Simulation summary

CsCl-type CoFe, Sn_Fe, 1 in every 16 substituted; DFT-PBEsol; substitution energy E_sub 0.29 eV